Relaxed structures from a DFT study of these cases:
- N on Si's site with added H near the interface of HfO2 on Si(001)
- N on Si's site near the interface of HfO2 on Si(001)

They can include metastable forms and reference structures, such as a clean host or a free molecule. Learned potentials proposed many of the starting structures, and made any amorphous part.

A periodic cell (H5Hf39NO90Si103, charge +1, net moment 1 μB), relaxed in r2SCAN:
238
Lattice="10.8885 0 0 0 10.8885 0 -0.3885 -0.5417 31.6355" pbc="T T T"
O 1.336 9.339 0.162
O 1.202 4.137 0.281
Si 7.645 8.372 0.384
Si 0.169 10.471 0.399
Si 5.367 10.701 0.424
Si 2.419 3.065 0.541
Si 7.456 3.169 0.734
Si 5.837 4.961 0.725
Si 10.879 5.179 0.652
Si 2.4 8.209 0.687
Si 1.245 1.305 1.677
Si 9.334 9.468 1.695
Si 6.545 1.326 1.838
Si 9.312 4.017 1.924
Si 3.986 4.093 1.937
Si 6.702 6.785 1.897
Si 3.935 9.492 1.877
Si 1.148 6.737 1.971
Si 8.02 -0.028 3.11
Si 10.734 2.595 3.144
Si 2.559 0.006 3.175
Si 5.287 8.115 3.228
Si 10.636 8.142 3.204
Si 5.232 2.64 3.287
Si 2.593 5.434 3.276
Si 8.059 5.46 3.295
Si 9.361 1.296 4.541
Si 1.195 4.008 4.533
Si 1.166 9.513 4.522
Si 6.67 9.508 4.527
Si 3.884 1.299 4.631
Si 6.642 4.049 4.578
Si 3.917 6.798 4.627
Si 9.389 6.793 4.658
Si 5.294 -0.061 5.931
Si 10.706 -0.043 5.921
Si 2.537 2.689 5.949
Si 8.023 2.681 5.919
Si 5.272 5.399 5.947
Si 10.763 5.39 5.938
Si 2.524 8.161 5.931
Si 7.988 8.159 5.942
Si 1.179 1.321 7.282
Si 6.639 1.328 7.286
Si 9.391 4.04 7.296
Si 3.899 4.052 7.318
Si 1.205 6.768 7.317
Si 6.639 6.774 7.28
Si 3.917 9.477 7.301
Si 9.354 9.497 7.306
Si 2.55 -0.026 8.627
Si 8.015 5.425 8.619
Si 7.989 -0.031 8.658
Si 5.273 2.686 8.659
Si 10.77 2.699 8.668
Si 2.558 5.415 8.705
Si 5.251 8.074 8.659
Si 10.706 8.128 8.663
Si 3.88 1.332 10.014
Si 9.388 1.335 9.98
Si 6.64 4.093 9.977
Si 9.355 6.753 10.027
Si 1.206 9.499 9.99
Si 6.614 9.453 9.981
Si 1.226 4.048 10.1
Si 3.922 6.734 10.1
Si 5.197 -0.098 11.31
Si 10.745 -0.013 11.341
Si 8.062 2.783 11.277
Si 10.715 5.416 11.425
Si 7.946 8.092 11.363
Si 2.543 8.155 11.385
Si 2.609 2.677 11.495
Si 5.304 5.343 11.471
Si 6.75 1.245 12.359
Si 9.38 9.458 12.599
Si 1.145 1.356 12.786
Si 9.318 4.087 12.799
Si 1.234 6.77 12.752
Si 6.585 6.779 12.811
Si 3.852 9.517 12.793
Si 3.984 4.006 12.96
Si 8.001 0.026 13.792
H 5.608 2.442 13.77
Si 10.686 8.139 14.01
Si 2.559 0.097 14.165
Si -0.173 2.768 14.168
Si 2.622 5.449 14.176
Si 7.87 5.362 14.192
Si 5.169 8.125 14.16
N 4.958 3.039 14.35
Si 6.588 9.693 15.135
Si 9.17 1.381 15.282
Si 3.975 1.684 15.407
Si 1.1 9.53 15.447
Si 6.263 4.005 15.482
Si 1.187 4.187 15.54
Si 9.326 6.801 15.461
Si 3.847 6.822 15.701
Si 7.987 8.439 16.443
Si 10.253 -0.217 16.555
Si 5.43 0.197 16.624
Si 7.521 2.368 16.655
Si 1.892 7.715 16.701
Si 0.234 5.961 16.755
Si 2.791 3.092 16.888
Si 5.016 5.268 17.141
O 9.118 9.534 17.177
O 6.579 1.175 17.322
O 6.808 7.8 17.321
O 3.874 4.131 17.642
H 8.154 3.159 17.746
O 4.616 10.22 17.733
O 10.531 0.463 18.02
H 2.078 8.099 18.117
O 2.282 2.236 18.165
O -0.018 5.455 18.263
O 5.754 5.742 18.517
Hf 5.982 7.968 19.15
Hf 9.224 10.227 19.314
O 7.762 8.921 19.417
Hf 0.979 1.406 19.455
O 3.906 7.902 19.541
O 1.637 10.302 19.507
Hf 3.652 10.04 19.603
O 10.556 2.846 19.766
O 8.564 6.134 19.842
O 8.075 0.891 19.869
O 4.301 1.092 19.972
O 5.984 3.013 20.023
Hf 10.108 4.855 19.996
Hf 3.955 3.189 20.248
O 10.141 8.735 20.287
O 5.518 9.737 20.435
O 2.487 4.572 20.49
Hf 6.847 4.934 20.474
O 8.508 3.765 20.688
O 10.478 0.375 20.78
Hf 6.233 0.901 20.752
O 6.541 7.099 20.812
O 2.08 2.003 21.046
O 4.825 5.064 21.062
Hf 3.321 6.624 21.134
Hf 8.432 7.852 21.198
Hf 9.204 1.992 21.395
Hf 0.869 9.576 21.457
O 0.358 5.277 21.554
O 1.525 7.641 21.576
O 2.941 10.079 21.575
O 7.613 9.866 21.874
O 7.297 1.92 22.185
O 4.066 2.872 22.259
Hf 1.663 3.81 22.296
O 4.413 7.707 22.294
O 9.147 6.32 22.415
O 6.91 4.911 22.517
O 5.242 0.407 22.601
O -0.222 2.823 22.554
Hf 3.202 0.839 22.718
O 10.164 8.718 22.818
Hf 5.715 9.104 22.77
O 3.048 5.453 22.932
Hf 0.17 6.762 23.01
Hf 5.02 4.531 23.241
O 1.076 -0.26 23.251
O 7.441 7.96 23.271
O 9.23 0.767 23.383
O 2.046 2.241 23.664
Hf 8.627 9.756 23.722
Hf 7.85 6 24.028
Hf 0.22 1.475 24.087
Hf 6.795 1.492 24.109
O 0.879 5.037 24.065
O 1.641 7.73 24.34
O 5.979 3.245 24.432
O 6.69 10.362 24.424
O 3.32 -0.274 24.467
O 5.74 5.998 24.513
O 5.003 8.585 24.739
O 9.947 6.654 24.84
Hf 2.63 6.001 24.958
O 3.671 4.246 25.086
O 8.564 4.414 25.219
Hf 1.669 9.576 25.265
O 0.269 2.858 25.537
O 5.135 1.322 25.586
O 8.878 9.611 25.703
O 0.743 0.399 25.79
O 8.014 1.518 25.758
Hf 10.534 4.8 25.775
O 7.67 7.027 25.857
Hf 4.792 10.266 25.893
Hf 5.698 7.253 26.109
Hf 4.41 2.998 26.395
O 3.679 6.842 26.489
O 1.428 5.665 26.553
Hf 9.428 7.766 26.58
O 0.364 8.709 26.731
O 3.067 9.492 26.781
Hf 7.821 3.289 26.86
O 5.96 4.192 26.901
O 6.24 9.192 27.046
Hf 8.031 -0.14 27.316
O 2.536 2.694 27.337
Hf 0.505 1.826 27.361
O 9.8 3.382 27.361
O 9.914 5.989 27.517
O 4.515 0.317 27.939
O 9.84 0.496 27.861
O 7.113 1.693 28.013
Hf 2.36 6.671 28.129
O 6.139 6.729 28.12
O 8.915 8.9 28.217
O 1.454 0.221 28.55
O 7.846 4.316 28.749
O 3.702 5.287 28.676
Hf -0.051 9.723 28.694
O 4.756 2.946 28.768
Hf 3.141 9.932 28.812
Hf 5.878 4.885 28.89
Hf 10.121 4.623 29.027
O 1.658 8.465 29.003
O 0.56 2.973 29.093
O 6.954 -0.451 29.19
Hf 2.537 3.617 29.154
O 1.228 5.367 29.189
O 4.389 8.431 29.237
Hf 6.374 8.474 29.184
Hf 5.654 1.161 29.277
O 7.497 7.347 30.494
O 10.222 10.24 30.519
O 4.437 -0.043 30.643
O 2.799 2.429 30.747
O 5.367 4.855 30.806
H 7.279 2.29 30.89
O 9.787 5.114 30.919
H 2.664 6.986 31.169
O 6.095 9.009 31.58

A periodic cell (H5Hf39NO90Si103, charge +1, net moment 1 μB), relaxed in r2SCAN:
238
Lattice="10.8885 0 0 0 10.8885 0 -0.3885 -0.5417 31.6355" pbc="T T T"
O 1.355 9.327 0.164
O 1.22 4.124 0.285
Si 7.662 8.358 0.384
Si 0.185 10.457 0.4
Si 5.385 10.69 0.427
Si 2.437 3.051 0.541
Si 7.477 3.156 0.733
Si 5.855 4.946 0.727
Si 0.008 5.166 0.655
Si 2.418 8.196 0.685
Si 1.263 1.291 1.677
Si 9.352 9.452 1.696
Si 6.568 1.312 1.839
Si 9.33 4.003 1.927
Si 4.005 4.077 1.938
Si 6.721 6.77 1.898
Si 3.954 9.478 1.877
Si 1.168 6.724 1.97
Si 8.04 -0.043 3.113
Si 10.755 2.581 3.147
Si 2.578 -0.008 3.176
Si 5.306 8.101 3.23
Si 10.655 8.128 3.206
Si 5.255 2.625 3.288
Si 2.612 5.42 3.276
Si 8.077 5.446 3.299
Si 9.384 1.28 4.541
Si 1.215 3.994 4.534
Si 1.187 9.499 4.523
Si 6.69 9.492 4.529
Si 3.907 1.284 4.63
Si 6.663 4.032 4.578
Si 3.937 6.784 4.627
Si 9.409 6.777 4.659
Si 5.315 -0.077 5.936
Si 10.73 -0.056 5.926
Si 2.562 2.676 5.949
Si 8.045 2.665 5.924
Si 5.291 5.381 5.948
Si 10.782 5.375 5.944
Si 2.545 8.148 5.937
Si 8.008 8.141 5.947
Si 1.209 1.311 7.279
Si 6.66 1.314 7.289
Si 3.919 4.039 7.323
Si 9.414 4.021 7.301
Si 1.226 6.752 7.32
Si 6.655 6.75 7.278
Si 3.941 9.461 7.306
Si 9.376 9.483 7.303
Si 2.58 -0.03 8.638
Si 8.025 5.399 8.629
Si 8.013 -0.046 8.662
Si -0.085 2.685 8.675
Si 5.294 2.673 8.671
Si 2.576 5.402 8.719
Si 5.271 8.046 8.663
Si 10.727 8.115 8.666
Si 3.909 1.324 10.031
Si 9.419 1.329 9.97
Si 6.658 4.07 10
Si 9.371 6.734 10.018
Si 6.629 9.428 9.967
Si 1.231 9.491 9.983
Si 1.256 4.031 10.117
Si 3.945 6.711 10.117
Si 5.245 -0.123 11.303
Si -0.116 -0.023 11.338
Si 8.091 2.739 11.279
Si 10.722 5.405 11.432
Si 7.964 8.073 11.359
Si 2.56 8.154 11.391
Si 2.652 2.683 11.536
Si 5.305 5.31 11.509
Si 6.737 1.257 12.411
Si 9.402 9.442 12.582
Si 1.221 6.788 12.743
Si 1.161 1.355 12.781
Si 9.316 4.078 12.798
Si 6.597 6.774 12.805
Si 3.867 9.532 12.787
Si 4.012 3.99 13.063
H 5.963 2.012 13.415
Si 8.045 -0.013 13.777
Si 10.688 8.145 14.02
Si 2.59 0.13 14.181
Si -0.163 2.767 14.175
Si 7.842 5.337 14.206
Si 2.6 5.483 14.165
Si 5.172 8.125 14.164
N 4.768 3.232 14.529
Si 6.581 9.709 15.116
Si 9.166 1.381 15.269
Si 4 1.79 15.376
Si 6.17 3.977 15.446
Si 9.314 6.792 15.447
Si 1.113 9.545 15.444
Si 1.201 4.191 15.537
Si 3.849 6.821 15.702
Si 7.979 8.453 16.452
Si 10.254 -0.205 16.556
Si 5.41 0.24 16.604
Si 7.492 2.384 16.614
Si 1.901 7.728 16.705
Si 0.236 5.97 16.763
Si 2.811 3.1 16.936
Si 5.058 5.271 17.158
O 9.112 9.544 17.173
O 6.58 1.18 17.315
O 6.794 7.827 17.323
H 8.135 3.19 17.69
O 3.898 4.15 17.672
O 4.556 10.283 17.693
O 10.534 0.466 18.024
H 2.075 8.117 18.121
O 2.305 2.301 18.252
O -0.021 5.463 18.269
O 5.775 5.762 18.544
Hf 5.993 7.959 19.173
Hf 9.226 10.226 19.319
O 7.781 8.903 19.422
Hf 0.974 1.406 19.47
O 3.914 7.906 19.541
O 1.635 10.306 19.506
Hf 3.653 10.042 19.585
O 10.546 2.842 19.774
O 8.562 6.133 19.849
O 8.072 0.885 19.876
O 4.288 1.093 19.986
O 5.974 3.013 20.023
Hf 10.104 4.852 20.002
Hf 3.939 3.189 20.228
O 10.153 8.734 20.285
O 5.531 9.749 20.395
O 2.48 4.573 20.501
Hf 6.845 4.935 20.481
Hf 6.224 0.913 20.748
O 8.503 3.762 20.694
O 10.475 0.372 20.788
O 6.549 7.105 20.845
O 2.066 1.995 21.065
O 4.821 5.066 21.061
Hf 3.322 6.623 21.135
Hf 8.448 7.852 21.21
Hf 9.201 1.989 21.401
Hf 0.875 9.57 21.455
O 0.354 5.268 21.561
O 1.524 7.634 21.579
O 2.942 10.075 21.566
O 7.618 9.846 21.879
O 7.294 1.919 22.189
O 4.059 2.871 22.251
Hf 1.665 3.804 22.304
O 4.409 7.714 22.293
O 9.147 6.308 22.423
O 6.906 4.9 22.524
O 5.246 0.395 22.596
O -0.222 2.817 22.562
Hf 3.206 0.835 22.709
O 10.16 8.706 22.814
Hf 5.724 9.094 22.777
O 3.05 5.456 22.935
Hf 0.171 6.753 23.014
Hf 5.015 4.522 23.238
O 1.074 -0.274 23.256
O 7.449 7.953 23.293
O 9.227 0.763 23.389
O 2.051 2.23 23.672
Hf 8.631 9.749 23.728
Hf 7.849 5.989 24.033
Hf 0.224 1.466 24.089
Hf 6.8 1.485 24.113
O 0.884 5.03 24.07
O 1.641 7.724 24.343
O 5.965 3.232 24.435
O 6.694 10.357 24.425
O 3.325 -0.283 24.465
O 5.739 5.99 24.516
O 5.011 8.576 24.741
O 9.95 6.645 24.846
Hf 2.634 5.998 24.96
O 3.668 4.241 25.085
O 8.568 4.402 25.223
Hf 1.674 9.571 25.263
O 0.271 2.849 25.541
O 5.144 1.31 25.593
O 8.88 9.6 25.708
O 0.747 0.391 25.793
O 8.017 1.511 25.764
Hf 10.538 4.791 25.778
O 7.673 7.008 25.869
Hf 4.795 10.257 25.895
Hf 5.703 7.243 26.113
Hf 4.418 2.993 26.387
O 3.683 6.835 26.494
O 1.433 5.657 26.556
Hf 9.431 7.755 26.584
O 0.367 8.701 26.734
O 3.071 9.484 26.782
Hf 7.828 3.281 26.868
O 5.968 4.184 26.902
O 6.245 9.183 27.048
Hf 8.035 -0.147 27.321
O 2.543 2.685 27.336
Hf 0.512 1.818 27.363
O 9.808 3.373 27.367
O 9.921 5.98 27.523
O 4.521 0.306 27.943
O 9.846 0.487 27.864
O 7.122 1.686 28.02
Hf 2.363 6.659 28.131
O 6.14 6.72 28.124
O 8.918 8.891 28.221
O 1.46 0.212 28.552
O 3.708 5.278 28.68
Hf -0.044 9.713 28.691
O 4.763 2.938 28.769
O 7.852 4.309 28.754
Hf 3.147 9.921 28.812
Hf 5.883 4.875 28.892
Hf 10.13 4.614 29.032
O 1.665 8.454 29.004
O 0.569 2.962 29.096
O 6.96 -0.459 29.192
Hf 2.546 3.605 29.154
O 1.234 5.355 29.194
O 4.4 8.428 29.246
Hf 6.385 8.465 29.186
Hf 5.658 1.152 29.279
O 7.51 7.335 30.494
O 10.235 10.225 30.522
O 4.453 -0.049 30.652
O 2.813 2.416 30.746
O 5.377 4.842 30.809
H 7.304 2.277 30.891
O 9.799 5.101 30.925
H 2.682 6.974 31.167
O 6.112 8.997 31.584

A periodic cell (H5Hf39NO90Si103, charge +1, net moment 1 μB), relaxed in r2SCAN:
238
Lattice="10.8885 0 0 0 10.8885 0 -0.3885 -0.5417 31.6355" pbc="T T T"
O 6.608 9.689 0.085
O 1.448 9.453 0.157
O 1.258 4.227 0.303
Si 7.709 8.463 0.41
Si 0.221 10.52 0.392
Si 2.442 3.118 0.565
Si 0.026 5.257 0.647
Si 5.525 10.853 0.558
Si 5.91 5.012 0.726
Si 2.501 8.313 0.687
Si 7.554 3.242 0.773
Si 1.272 1.371 1.702
Si 9.416 9.53 1.736
Si 4.053 4.15 1.934
Si 1.221 6.831 1.947
Si 6.76 6.856 1.902
Si 4.023 9.599 1.902
Si 6.678 1.445 1.971
Si 9.38 4.106 1.973
Si 2.62 0.092 3.191
Si 8.134 0.053 3.173
Si 10.798 2.679 3.178
Si 5.361 8.203 3.239
Si 10.725 8.22 3.222
Si 5.3 2.754 3.342
Si 2.662 5.515 3.255
Si 8.123 5.562 3.317
Si 1.282 4.09 4.539
Si 1.248 9.593 4.546
Si 6.753 9.585 4.548
Si 3.949 1.389 4.65
Si 9.458 1.376 4.595
Si 6.721 4.157 4.619
Si 3.997 6.87 4.622
Si 9.467 6.88 4.674
Si 5.37 0.033 5.934
Si 8.097 2.772 5.94
Si -0.041 5.474 5.935
Si 2.608 8.237 5.932
Si 10.796 0.038 5.961
Si 2.606 2.778 5.974
Si 5.354 5.515 5.982
Si 8.076 8.254 5.962
Si 1.26 1.402 7.316
Si 6.729 1.402 7.298
Si 3.999 4.127 7.32
Si 9.485 4.125 7.291
Si 1.294 6.841 7.314
Si 6.728 6.894 7.313
Si 4 9.564 7.287
Si 9.442 9.576 7.336
Si 2.624 0.031 8.636
Si 8.119 5.519 8.606
Si 8.081 0.061 8.686
Si -0.063 2.784 8.69
Si 5.357 2.754 8.666
Si 2.658 5.5 8.69
Si -0.088 8.201 8.671
Si 5.353 8.243 8.681
Si 6.768 4.162 9.934
Si 3.964 1.369 10.004
Si 9.461 1.419 10.029
Si 9.456 6.831 10.032
Si 4.026 6.86 10.04
Si 1.286 9.558 10.016
Si 1.337 4.112 10.066
Si 6.694 9.617 10.059
Si 8.101 2.838 11.323
Si 5.416 5.472 11.333
Si -0.048 0.067 11.372
Si 5.303 0.099 11.44
Si 2.695 2.73 11.449
Si -0.042 5.481 11.392
Si 2.651 8.219 11.388
Si 8.041 8.193 11.353
Si 9.386 9.615 12.619
Si 6.53 1.74 12.659
Si 4.294 3.958 12.73
Si 9.486 4.116 12.74
Si 1.384 6.78 12.741
Si 6.713 6.813 12.749
Si 1.292 1.39 12.828
Si 3.96 9.563 12.812
N 5.577 2.994 13.54
Si 7.917 0.195 13.821
Si -0.09 8.231 13.949
Si 2.82 5.307 14.088
Si 8.171 5.515 14.078
Si 5.266 8.087 14.116
Si -0.104 2.76 14.179
Si 2.649 0.064 14.251
H 7.369 4.666 15.034
Si 6.667 9.629 15.126
Si 9.223 1.382 15.332
Si 5.558 3.012 15.335
Si 9.567 6.85 15.377
Si 1.349 4.103 15.504
Si 1.184 9.499 15.458
Si 3.978 6.703 15.613
Si 3.949 1.298 15.846
Si 8.114 8.351 16.386
Si 10.301 -0.271 16.578
Si 7.381 2.152 16.624
Si 2.045 7.648 16.641
Si 0.388 5.895 16.719
Si 5.514 -0.153 16.843
Si 2.774 2.926 17.017
Si 5.018 4.99 17.019
O 6.982 7.604 17.234
O 9.161 9.477 17.179
O 6.704 0.853 17.441
H 7.755 3.165 17.651
O 3.838 4.023 17.738
H 2.258 8.068 18.04
O 4.974 9.689 17.988
O 10.521 0.4 18.057
O -0.005 5.391 18.201
O 5.822 5.545 18.337
O 2.205 2.342 18.418
Hf 5.931 7.886 18.933
Hf 9.134 10.176 19.312
O 7.625 8.916 19.358
Hf 0.905 1.299 19.528
O 3.875 7.761 19.549
O 1.593 10.196 19.561
Hf 3.61 9.884 19.731
O 10.496 2.764 19.794
O 8.539 6.08 19.809
O 8.015 0.848 19.889
O 4.232 0.962 19.873
Hf 10.068 4.789 19.927
O 5.873 2.909 20.002
Hf 3.826 3.093 20.174
O 10.016 8.678 20.301
Hf 6.757 4.859 20.368
O 2.373 4.48 20.506
O 8.432 3.715 20.612
O 6.443 7.011 20.644
O 5.412 9.657 20.635
Hf 6.158 0.846 20.747
O 10.396 0.299 20.814
O 4.732 4.977 20.959
O 2.013 1.881 21.11
Hf 3.273 6.528 21.114
Hf 8.287 7.76 21.131
Hf 9.124 1.958 21.377
O 0.241 5.204 21.536
Hf 0.779 9.494 21.481
O 1.446 7.566 21.557
O 2.885 9.991 21.653
O 7.558 9.832 21.859
O 7.224 1.901 22.155
O 3.982 2.814 22.224
Hf 1.576 3.746 22.297
O 4.371 7.583 22.296
O 6.814 4.905 22.435
O 9.052 6.302 22.402
O 5.175 0.424 22.627
O 10.583 2.76 22.566
Hf 3.132 0.819 22.741
Hf 5.611 9.059 22.729
O 2.984 5.361 22.918
O 10.122 8.677 22.857
Hf 0.078 6.699 22.983
Hf 4.961 4.454 23.187
O 7.318 7.901 23.208
O 0.993 -0.325 23.275
O 9.122 0.716 23.396
O 1.962 2.192 23.693
Hf 8.544 9.69 23.683
O 0.796 4.98 24.038
Hf 7.741 5.951 23.986
Hf 0.127 1.412 24.088
Hf 6.733 1.444 24.067
O 1.575 7.66 24.325
O 5.975 3.216 24.37
O 6.587 10.306 24.428
O 3.233 -0.301 24.487
O 5.639 5.936 24.49
O 4.887 8.527 24.733
O 9.861 6.602 24.821
Hf 2.563 5.919 24.92
O 3.598 4.158 25.078
O 8.473 4.371 25.175
Hf 1.58 9.52 25.215
O 0.165 2.801 25.532
O 5.068 1.311 25.563
O 7.938 1.476 25.746
Hf 10.432 4.745 25.745
O 8.792 9.565 25.679
O 0.667 0.345 25.797
O 7.568 6.981 25.829
Hf 4.756 10.234 25.844
Hf 5.591 7.2 26.081
Hf 4.296 2.936 26.422
O 1.334 5.567 26.506
O 3.584 6.745 26.486
Hf 9.333 7.723 26.541
O 0.282 8.652 26.709
O 3.016 9.38 26.728
Hf 7.707 3.269 26.815
O 5.846 4.171 26.873
O 6.162 9.161 27.025
Hf 7.949 -0.141 27.266
O 2.417 2.651 27.349
O 9.688 3.337 27.343
Hf 0.404 1.783 27.353
O 9.828 5.944 27.491
O 4.403 0.307 27.914
O 9.758 0.439 27.86
O 7.048 1.702 27.99
Hf 2.192 6.573 28.069
O 5.993 6.735 28.133
O 8.829 8.842 28.201
O 1.367 0.16 28.534
O 4.652 2.938 28.747
O 7.746 4.328 28.717
O 3.57 5.266 28.72
Hf -0.152 9.664 28.672
Hf 3.028 9.847 28.663
Hf 5.76 4.87 28.859
Hf 9.977 4.576 29.009
O 1.587 8.375 28.953
O 6.912 -0.44 29.128
O 0.433 2.916 29.103
Hf 5.567 1.144 29.242
Hf 2.408 3.577 29.162
O 1.091 5.302 29.165
Hf 6.372 8.491 29.157
O 4.43 8.653 29.42
O 7.502 7.433 30.519
O 10.199 10.201 30.523
O 2.75 2.419 30.75
O 5.392 4.867 30.803
O 4.676 0.243 30.861
O 9.756 5.105 30.924
H 7.405 2.318 30.957
H 2.76 7.083 31.173

A periodic cell (H5Hf39NO90Si103, charge +2), relaxed in r2SCAN:
238
Lattice="10.8885 0 0 0 10.8885 0 -0.3885 -0.5417 31.6355" pbc="T T T"
O 1.331 9.352 0.173
O 1.187 4.148 0.303
Si 7.64 8.394 0.395
Si 0.16 10.482 0.395
Si 5.367 10.725 0.43
Si 2.407 3.08 0.546
Si 7.446 3.181 0.744
Si 5.83 4.974 0.727
Si 10.863 5.195 0.651
Si 2.394 8.221 0.69
Si 1.23 1.32 1.68
Si 9.328 9.487 1.707
Si 6.53 1.348 1.859
Si 9.297 4.034 1.93
Si 3.976 4.11 1.945
Si 6.688 6.803 1.901
Si 3.927 9.511 1.877
Si 1.134 6.754 1.974
Si 8.008 -0.009 3.116
Si 10.72 2.611 3.145
Si 2.547 0.024 3.173
Si 5.273 8.134 3.228
Si 10.624 8.16 3.21
Si 5.214 2.664 3.303
Si 2.577 5.449 3.277
Si 8.042 5.478 3.298
Si 9.35 1.314 4.543
Si 1.181 4.021 4.536
Si 1.16 9.529 4.524
Si 6.657 9.525 4.528
Si 3.862 1.313 4.641
Si 6.633 4.073 4.591
Si 3.907 6.813 4.627
Si 9.376 6.807 4.66
Si 5.279 -0.045 5.932
Si 10.694 -0.024 5.92
Si 8.01 2.697 5.922
Si 10.75 5.407 5.94
Si 2.51 8.175 5.931
Si 7.972 8.176 5.941
Si 2.517 2.709 5.958
Si 5.255 5.421 5.956
Si 1.157 1.33 7.292
Si 6.626 1.343 7.281
Si 3.888 4.066 7.319
Si 9.38 4.055 7.296
Si 1.197 6.778 7.317
Si 6.631 6.799 7.287
Si 3.904 9.488 7.299
Si 9.35 9.505 7.297
Si 2.532 -0.015 8.627
Si 7.976 -0.019 8.646
Si 8.005 5.445 8.616
Si 5.262 2.697 8.655
Si 10.749 2.724 8.682
Si 2.548 5.427 8.705
Si 5.228 8.094 8.669
Si 10.695 8.142 8.663
Si 3.869 1.344 10.001
Si 9.376 1.318 9.981
Si 6.628 4.108 9.962
Si 9.356 6.759 10.025
Si 1.201 9.5 9.99
Si 6.629 9.46 9.979
Si 1.226 4.057 10.104
Si 3.914 6.737 10.103
Si 5.168 -0.089 11.31
Si 10.739 -0.008 11.35
Si 8.053 2.823 11.277
Si 10.715 5.427 11.425
Si 7.941 8.096 11.37
Si 2.534 8.159 11.385
Si 2.602 2.677 11.492
Si 5.304 5.354 11.466
Si 6.832 1.169 12.251
Si 9.382 9.452 12.599
Si 1.146 1.356 12.788
Si 9.331 4.096 12.807
Si 1.23 6.775 12.755
Si 6.585 6.778 12.813
Si 3.846 9.507 12.8
Si 3.988 4.006 12.944
Si 7.997 0.034 13.807
H 5.62 2.449 13.761
Si 10.682 8.14 14.025
Si 2.558 0.094 14.164
Si -0.166 2.77 14.169
Si 7.874 5.366 14.195
Si 2.623 5.45 14.167
Si 5.168 8.119 14.161
N 4.974 3.03 14.325
Si 6.586 9.682 15.135
Si 9.181 1.386 15.288
Si 3.985 1.678 15.39
Si 6.277 4.001 15.481
Si 1.196 4.185 15.534
Si 9.329 6.795 15.473
Si 1.106 9.526 15.454
Si 3.852 6.814 15.7
Si 7.987 8.435 16.451
Si 10.258 -0.222 16.561
Si 5.426 0.197 16.616
Si 7.526 2.361 16.664
Si 1.901 7.708 16.704
Si 0.243 5.953 16.76
Si 2.794 3.078 16.877
Si 5.021 5.26 17.14
O 9.119 9.531 17.169
O 6.578 1.168 17.315
O 6.786 7.815 17.31
O 3.877 4.121 17.617
O 4.575 10.238 17.7
H 8.156 3.152 17.756
O 10.53 0.46 18.018
O 2.271 2.212 18.134
H 2.091 8.09 18.118
O -0.007 5.442 18.261
O 5.759 5.733 18.51
Hf 5.991 7.956 19.165
Hf 9.234 10.217 19.319
O 7.782 8.897 19.41
Hf 0.988 1.4 19.458
O 3.913 7.894 19.536
O 1.638 10.293 19.498
Hf 3.655 10.035 19.594
O 10.563 2.837 19.762
O 8.568 6.119 19.835
O 8.082 0.88 19.865
O 4.311 1.085 19.966
O 5.998 3.005 20.018
Hf 10.114 4.845 20
Hf 3.974 3.179 20.271
O 10.155 8.723 20.286
O 5.536 9.732 20.394
O 2.501 4.561 20.492
Hf 6.86 4.921 20.485
Hf 6.24 0.885 20.748
O 8.52 3.754 20.699
O 10.486 0.366 20.778
O 6.552 7.087 20.822
O 2.094 1.998 21.043
O 4.838 5.053 21.07
Hf 3.328 6.613 21.135
Hf 8.446 7.844 21.201
Hf 9.211 1.978 21.4
Hf 0.878 9.565 21.454
O 0.368 5.269 21.552
O 1.534 7.631 21.577
O 2.949 10.071 21.564
O 7.618 9.851 21.869
O 7.301 1.905 22.184
O 4.091 2.85 22.27
Hf 1.667 3.803 22.297
O 4.418 7.704 22.289
O 9.154 6.308 22.411
O 6.921 4.896 22.524
O 5.248 0.379 22.593
O -0.213 2.813 22.552
Hf 3.209 0.822 22.721
O 10.169 8.709 22.814
Hf 5.724 9.088 22.782
O 3.058 5.443 22.932
Hf 0.176 6.753 23.01
O 1.086 -0.271 23.248
Hf 5.031 4.519 23.25
O 7.454 7.953 23.277
O 9.241 0.758 23.377
O 2.054 2.231 23.661
Hf 8.636 9.749 23.721
Hf 7.857 5.993 24.028
Hf 0.229 1.464 24.086
Hf 6.797 1.485 24.108
O 0.885 5.027 24.062
O 1.644 7.719 24.341
O 6.002 3.244 24.449
O 6.698 10.355 24.429
O 3.325 -0.295 24.465
O 5.744 5.994 24.512
O 5.012 8.574 24.739
O 9.951 6.646 24.838
Hf 2.636 5.99 24.956
O 3.677 4.233 25.085
O 8.57 4.406 25.214
Hf 1.674 9.564 25.265
O 0.274 2.848 25.537
O 5.128 1.315 25.568
O 8.89 9.602 25.7
O 0.749 0.388 25.79
O 8.021 1.511 25.752
Hf 10.537 4.788 25.771
O 7.673 7.013 25.863
Hf 4.801 10.259 25.89
Hf 5.701 7.241 26.112
Hf 4.409 2.987 26.396
O 1.43 5.65 26.549
O 3.679 6.833 26.49
Hf 9.431 7.756 26.579
O 0.372 8.695 26.74
Hf 7.815 3.288 26.848
O 3.075 9.479 26.78
O 5.953 4.192 26.905
O 6.248 9.186 27.043
Hf 8.035 -0.141 27.307
O 2.535 2.688 27.338
Hf 0.506 1.819 27.361
O 9.796 3.371 27.357
O 9.918 5.978 27.514
O 4.516 0.318 27.929
O 9.844 0.486 27.859
O 7.11 1.692 27.998
Hf 2.344 6.659 28.12
O 6.137 6.727 28.125
O 8.914 8.89 28.216
O 1.454 0.214 28.553
O 7.843 4.313 28.747
O 3.694 5.289 28.68
Hf -0.049 9.714 28.69
O 4.752 2.946 28.776
Hf 3.144 9.925 28.799
Hf 5.874 4.882 28.889
Hf 10.11 4.613 29.022
O 1.668 8.457 29.008
O 0.556 2.967 29.093
O 6.963 -0.446 29.186
Hf 2.532 3.616 29.152
O 1.219 5.359 29.19
Hf 6.394 8.478 29.175
Hf 5.655 1.159 29.266
O 4.418 8.462 29.266
O 7.499 7.364 30.512
O 10.213 10.24 30.517
O 4.449 -0.011 30.657
O 2.79 2.446 30.76
O 5.363 4.862 30.81
H 7.277 2.291 30.907
O 9.775 5.118 30.916
H 2.66 6.992 31.179
O 6.104 9.039 31.612
